Computed values

SCAN+rVV10 gives Y substituting for Hf in Hf2Cr3Si (P63/mmc) (25% Y) a density of states within about 0.4 eV of the Fermi level of 0.962 states/eV per atom.